We ran MS-PBEl on RhPd3Au5 (#44) (remark: doubtful: it includes the strain energy of another functional's geometry) and found that its ΔE_mix vs. I4/mmm RhPd8 and I4/mmm RhAu8 is -52.17 meV per atom.